{"formula": "ErAs on Ge(111)", "xc": "r2SCAN with HSE06 band edges", "remark": "this method failed its lab check; 4f levels left out", "n-type Schottky barrier [eV]": 0.02, "p-type Schottky barrier [eV]": 0.64}
{"formula": "Ni(111) coating on orthorhombic perovskite-structured LaInO3(001)", "xc": "r2SCAN+rVV10", "remark": "this method failed a lab check: a work of adhesion's change between two substrates", "separation work [J/m²]": 1.84, "adhesion energy W_ad (capped at twice the metal's surface energy) [J/m²]": 1.84, "θ_c [degrees]": 105}
{"formula": "Mo(110) coating on B-type pentoxide-structured Nb2O5(110)", "xc": "r2SCAN+rVV10", "interfacial spacing d [angstrom]": 1.38}
{"formula": "CaAl2 on 4H-SiC(000-1)", "xc": "DFT-r2SCAN", "interface energy E_int [J/m²]": 1.38}
{"formula": "Ba2ZrO4(001) (I4/mmm) contacted by HfSi(110) (Pnma)", "xc": "r2SCAN+rVV10 with HSE06 band edges", "remark": "this method failed a lab check: a barrier's change between two metals on one substrate", "n-type Schottky barrier [eV]": 0.81, "p-type Schottky barrier [eV]": 3.80}
{"formula": "P63/mmc Ti2AlN(0001) on P-4m2 Si3Ge(112) [diamond structure (110)]", "xc": "r2SCAN+rVV10 with HSE06 band edges", "remark": "this method failed a lab check: a barrier's change between two metals on one substrate", "n-type Schottky barrier [eV]": 0.33, "p-type Schottky barrier [eV]": 0.49}
{"formula": "RuP2(010) (Pnnm) deposited on GaN(11-20) (P63mc)", "xc": "r2SCAN+rVV10", "ideal work of separation (W_sep) [J/m²]": 2.08, "smallest cross-interface atomic separation [angstrom]": 1.65, "interface dipole [eV]": 0.45}
{"formula": "TiCoSb(110) (F-43m) on top of LaScO3(001) (Pnma)", "xc": "r2SCAN+rVV10 with HSE06 band edges", "VBM of the film relative to the substrate [eV]": 3.19, "CBM of the film relative to the substrate [eV]": -1.25}
{"formula": "NaTi2O4(OH) bilayer", "xc": "r2SCAN+rVV10", "work of adhesion (W_ad) [J/m²]": 0.484, "shear stiffness [GPa/nm]": 22.1, "vertical separation Δz from the lower layer's top atom to the upper layer's bottom atom [angstrom]": 1.459}
{"formula": "MoSe2(0001) (P63/mmc) on top of Ba3As14(011) (P21/c)", "xc": "r2SCAN+rVV10 with HSE06 band edges", "VBM of the film relative to the substrate [eV]": -0.07, "CBM of the film relative to the substrate [eV]": -0.43}
{"formula": "amorphous Ti0.8Nb0.2O2.1 on GaN", "xc": "r2SCAN with hybrid band edges", "remark": "a learned potential made the glass", "hole tunneling barrier [eV]": 0.821}
{"formula": "amorphous ZrxHf1−xO2 (x = 0.6) deposited on SiGe", "xc": "dielectric-dependent PBE0", "remark": "a learned potential made the glass; this method failed its lab check", "theoretical electronic band gap of the insulating layer [eV]": 5.633}
{"formula": "P42/n Zr3Ge(110) on F-43m LiZnP(110)", "xc": "r2SCAN+rVV10", "remark": "this method failed a lab check: work of separation", "ideal work of separation (W_sep) [J/m²]": 2.63}
{"formula": "amorphous HfSiO4–crystalline NbN interface, interfacial oxygen 7 nm⁻²", "xc": "DFT-r2SCAN", "remark": "a learned potential made the glass; this method failed its lab check", "effective work function [eV]": 5.944}
{"formula": "amorphous HfSiO4–crystalline Ni interface, interfacial oxygen 7 nm⁻²", "xc": "DFT-r2SCAN", "remark": "a learned potential made the glass", "electrode work function (WF) after interface cleavage [eV]": 6.357, "unrelaxed W_sep [J/m²]": 1.359}
{"formula": "La(111) (Fm-3m) deposited on RuGa2(010) (Fddd)", "xc": "r2SCAN+rVV10", "remark": "this method failed a lab check: work of separation", "ideal work of separation (W_sep) [J/m²]": 3.05}
{"formula": "ZnSnAs2(110) (I-42d) on top of AgAlSe2(101) (I-42d)", "xc": "r2SCAN+rVV10 with HSE06 band edges", "VBM of the film relative to the substrate [eV]": 1.22, "CBM of the film relative to the substrate [eV]": -0.44}
{"formula": "amorphous Hf0.9Sm0.1O1.95 deposited on 4H-SiC", "xc": "r2SCAN with hybrid band edges", "remark": "a learned potential made the glass; this method failed a lab check: barrier for electrons; 4f levels left out", "electron tunneling barrier [eV]": 0.975}
{"formula": "CoSi2 on Si(100), with interfacial Ag", "xc": "r2SCAN with HSE06 band edges", "remark": "this method failed its lab check", "n-type Schottky barrier [eV]": 0.48, "p-type Schottky barrier [eV]": 0.64}
{"formula": "HfSi2 on Si(111)", "xc": "DFT-r2SCAN", "interface energy E_int [J/m²]": 1.24}
{"formula": "AlN(10-10) (P63mc) deposited on BeO(10-10) (P63mc)", "xc": "r2SCAN+rVV10", "ideal work of separation (W_sep) [J/m²]": 1.23, "smallest cross-interface atomic separation [angstrom]": 1.69, "interface dipole [eV]": 0.26}
{"formula": "amorphous ZrO2–crystalline IrRu interface", "xc": "DFT-r2SCAN", "remark": "a learned potential made the glass; this method failed its lab check", "effective work function [eV]": 4.807}
{"formula": "P-4m2 InGaSb2(001) [zincblende (100)] on F-43m ZnTe(100), fit 2", "xc": "r2SCAN+rVV10", "remark": "not checked against measurements", "VBM of the film relative to the substrate [eV]": 0.47, "CBM of the film relative to the substrate [eV]": -1.26}
{"formula": "ZrO2(110) (Fm-3m) (distorted by relaxation) deposited on TiC(100) (Fm-3m)", "xc": "r2SCAN+rVV10", "remark": "this method missed its lab check", "zero-frequency relative permittivity of the film's bulk crystal in the out-of-plane direction": 37.8, "ion-clamped dielectric constant of the film's bulk crystal perpendicular to the film plane": 5.33}
{"formula": "Pm-3m BaMoO3(110) on P-3m1 Ta2C(01-11)", "xc": "r2SCAN+rVV10", "ideal work of separation (W_sep) [J/m²]": 2.39, "smallest cross-interface atomic separation [angstrom]": 2.02, "CPD [eV]": -0.91}
{"formula": "amorphous Al2O3–largely disordered TlV interface, interfacial oxygen 2 nm⁻²", "xc": "DFT-r2SCAN", "remark": "a learned potential made the glass; this method failed its lab check", "effective work function [eV]": 4.127}
{"formula": "LaBO3(101) (Pnma) on top of Na3As(10-11) (P63/mmc)", "xc": "r2SCAN+rVV10 with HSE06 band edges", "VBM of the film relative to the substrate [eV]": -3.46, "CBM of the film relative to the substrate [eV]": 2.56}
{"formula": "Nb3Pb on 6H-SiC(0001)", "xc": "r2SCAN with HSE06 band edges", "remark": "this method failed its lab check", "n-type Schottky barrier [eV]": 0.59, "p-type Schottky barrier [eV]": 2.32}
{"formula": "In0.0625Al0.875Ga0.0625N/Al0.4375Ga0.5625N on AlN(0001)", "xc": "HSE06+SOC", "CBM of the second layer relative to the first layer [eV]": -0.342, "theoretical E_g(first layer) [eV]": 4.840, "theoretical E_g(second layer) [eV]": 4.265}
{"formula": "ZrSiO4(110) (I41/amd) deposited on Mo(110) (Im-3m)", "xc": "r2SCAN+rVV10", "remark": "an idealized interface; this method failed its lab check", "inverse interface capacitance (electronic response only) [m²/F]": -1.6, "EOT adder in the frozen-ion approximation [angstrom]": -0.5}
{"formula": "amorphous ZrO2–largely disordered Tl interface, interfacial oxygen 7 nm⁻²", "xc": "r2SCAN with HSE06 band edges", "remark": "a learned potential made the glass; doubtful", "p-type Schottky barrier [eV]": 2.721}
{"formula": "LaRh(001) (Cmcm) deposited on SrZnF4(001) (I41/a)", "xc": "r2SCAN+rVV10", "remark": "this method failed a lab check: work of separation", "ideal work of separation (W_sep) [J/m²]": 1.29}